First-principles data

Within HSE06, HgZn3Se2Te2 in Pm is found to have a mean distance from the Hg site to its 4 nearest neighbours of 2.709 Å. beta-cuprous mercuric iodide (+3% uniaxial deformation along [001]) was studied in LDA, where its lowest optical phonon at the zone centre (negative if imaginary) equals 39.30 cm⁻¹. Within PBEsol, SbSc2Se in R-3m (remark: without LO-TO splitting) is found to have a top optical phonon of 244 cm-1. KNa2P in Fm-3m was studied in r2SCAN (remark: without LO-TO splitting), where its top optical phonon equals 173 cm-1. Sc2SbTe in P-6m2 (on the lattice of Sc2SbSe) was studied in HSE06, where its density of states within about 0.2 eV of the Fermi level equals 0.339 states/eV per atom and its mean Fermi velocity equals 5.769 10⁵ m/s. Within optPBE-vdW, ZrTi4VN6 in P3m1 is found to have a calculated band gap of 0.00 eV. C2HfSi in P3m1 was studied in PET-OMAD-S+D3(BJ) (machine-learned potential), where its shear modulus (Hill average) equals 58.10 GPa, its Young's modulus (Hill average) equals 157.1 GPa, its elastic constant C11 equals 289.2 GPa, its elastic constant C12 equals 117.8 GPa, its elastic constant C13 equals 133.6 GPa and its elastic constant C33 equals 246.7 GPa. Within MS1, KScTe2 in R-3m is found to have a calculated band gap of 1.31 eV. Sr2ThAg2S5 in C2/m was studied in MACE-MPA-0 (machine-learned potential), where its bulk modulus equals 39 GPa. Within r2SCAN, CaGaZn3 in I4mm is found to have a density of states within about 0.2 eV of the Fermi level of 0.369 states/eV per atom, a Drude plasma energy (mean over directions) of 6.748 eV, a Drude plasma energy (in the basal plane) of 6.548 eV, a Drude plasma energy (along c) of 7.131 eV, a resistivity times mean free path, ρλ (mean over directions) of 10.21 10⁻¹⁶ Ω m² and a resistivity times mean free path, ρλ (in the basal plane) of 10.11 10⁻¹⁶ Ω m². Within PBEsol, Cu2MgS4Si in I-42m is found to have a hole mass (harmonic mean over directions) of 0.622 m_e, a shear modulus (Hill average) of 29.97 GPa, a Young's modulus (Hill average) of 80.35 GPa, an elastic constant C11 of 113.7 GPa and an elastic constant C12 of 76.65 GPa. Within vdW-DF2, AuBa2 in P-3m1 is found to have a density of states within about 0.2 eV of the Fermi level of 0.892 states/eV per atom, a mean Fermi velocity of 4.061 10⁵ m/s, a shear modulus (Hill average) of 5.80 GPa, a Young's modulus (Hill average) of 15.08 GPa, an elastic constant C11 of 23.91 GPa and an elastic constant C12 of 7.88 GPa. Ca2OTe in P4/nmm was studied in PBEsol, where its mean electron mass equals 0.33 m_e. Within HSE06+D3(BJ), Se4SnTi in P-3m1 (remark: without LO-TO splitting) is found to have a top optical phonon of 307 cm-1. Be2P2Sr in I4/mmm was studied in PBEsol (remark: without LO-TO splitting), where its top optical phonon equals 579 cm-1. La2Cu2Zn in Immm was studied in r2SCAN, where its density equals 7.163 g/cm³, its mean distance to the nearest neighbour equals 2.787 Å, its lattice constant a equals 4.380 Å, its lattice constant b equals 5.316 Å, its lattice constant c equals 9.364 Å and its mean distance from the Cu site to its 10 nearest neighbours equals 2.931 Å. YSF in Pnma (-3% biaxial strain in the (001) plane) was studied in r2SCAN, where its lowest optical phonon at the zone centre (negative if imaginary) equals 41.59 cm⁻¹, its mean electronic relative permittivity equals 4.261 and its long-wavelength refractive index (mean over directions) equals 2.064. Within HISS, Al3AuZr2 in R-3m is found to have a density of states within about 0.2 eV of the Fermi level of 0.504 states/eV per atom. Sc2O2ClI in P4mm was studied in HSE06+BSE, where its binding energy of the lowest direct exciton equals 0.530 eV and its refractive index at 589 nm with excitons equals 2.355. I2Se2Sn3 in C2/m was studied in rVV10, where its volume equals 35.2 Å³/atom. Within r2SCAN, Cd4Hg2S4SeTe in P1 (biaxially strained by +1.5% in the (001) plane) is found to have an energy relative to the unstrained cell of 3.127 meV/atom and a mean in-plane stress, positive in tension of 1.208 GPa. ordered CaHf0.5Zr0.5Sb0.5P1.5 in Pm was studied in HSE03+SOC, where its volume equals 22.7 Å³/atom. NaAlMo2O8 (sodium aluminum molybdate) in P-3m1 was studied in HSE06, where its energy of formation equals -2.24 eV/atom. Within MS-B86bl, wurtzite beryllium monoxide (biaxially strained by -1% in the (10-10) plane) is found to have an energy relative to the unstrained cell of 2.225 meV/atom and a mean in-plane stress, positive in tension of -5.044 GPa. Within MS-PBEl, CoMnNi4 in Pmmm is found to have a calculated band gap of 0.00 eV. Within PBEsol, BeCdSSe in Pmm2 is found to have a mean electron mass of 0.18 m_e. Within PBEsol, Ga4C2SSe in I-4 is found to have an elastic constant C13 of 81.25 GPa, an elastic constant C33 of 160.5 GPa, an elastic constant C44 of 85.75 GPa, a longitudinal speed of sound in a polycrystal of 6.020 km/s, a transverse speed of sound in a polycrystal of 3.455 km/s and an elastic Debye temperature of 451.2 K. Within PET-MAD-S 1.6 (machine-learned potential), Al2ZnZr2 in I4/mmm is found to have a shear modulus (Hill average) of 47.38 GPa, a Young's modulus (Hill average) of 123.2 GPa, an elastic constant C11 of 146.7 GPa, an elastic constant C12 of 85.74 GPa, an elastic constant C13 of 76.88 GPa and an elastic constant C33 of 153.4 GPa. Within PBEsol, Li4Hf2ZnIn5 in I4/mmm is found to have a bulk modulus of 57 GPa. B4N3P in Cm was studied in GFN1-xTB (tight binding), where its bulk modulus equals 293 GPa. Mg2O8W3 in P63mc was studied in r2SCAN (remark: doubtful: the cells may differ in a second way, such as a distortion that only some of them made, so their differences needn't come from the stated change), where its energy of formation equals -2.38 eV/atom. Experiment gives unstrained Ga2O3 (corundum, R-3c) a smallest direct gap of 5.32 eV. Within HSEsol, alpha-gallia (under biaxial strain of +3% in the (10-10) plane, other dimensions fixed) is found to have a calculated smallest direct gap of 3.932 eV.